DFT results

Calculations on the bcc Mo(110) / 44.3 O atoms per nm² / bcc W(110) junction (listed from the bottom up, strained by up to 0.3%, close-packed rows parallel) with r²SCAN (remark: an idealized interface; a lower structure may exist) yield an average Bader charge per O atom in the interlayer of -1.13 e, a shortest O-Mo contact of 1.82 Å and a shortest O-W contact of 2.00 Å.
Calculations on a 4-layer stack of WS2 in AbA BcB AbA BaB stacking (sites lettered from the bottom, anions in capitals) with LDA (remark: not checked against measurements) yield an energy of the valence band top measured from the vacuum level above of -5.266 eV and an EC − E_vac,top of -4.279 eV.